Simulation summary

With r2SCAN+rVV10, we obtain for the reaction O-H* + AlBr3 → O-AlBr2* + HBr (first ligand exchange) on α-cristobalite SiO₂(101) with a single-silanol density of 4.9 nm⁻² (simulation cell of area 1.63 nm²) a zero-point correction to the activation barrier (from the adsorbed state) of -0.01 eV, a zero-point correction to the transition-state energy (relative to the separated reactants) of 0.02 eV, a zero-point correction to the adsorption energy before reaction of 0.03 eV and a zero-point correction to the reaction energy (from the separated reactants to the separated products) of -0.09 eV.